DFT results

- monoclinic AuSb2S2 (P2_1/m): r2SCAN+rVV10 width of the photon-energy range with hyperbolic dispersion 0.38 eV, average interband ε₂ between 800 and 2500 nm 7.9
- tetragonal Ra3SrCa2Mo2O12 (P-4m2): DFT-r2SCAN VB1–VB2 splitting 0.00 eV
- rhombohedral ScNi4Al3 (R-3m): DFT-r2SCAN average volume per atom 12.7 Å^3/atom
- triclinic K4HfO4 (P-1): DFT-r2SCAN hole effective mass mh* at 9° from the b* axis 10 m_0, mh* (21° from a) 12 m_0, hole effective mass along a direction 8° from [10−1] 27 m_0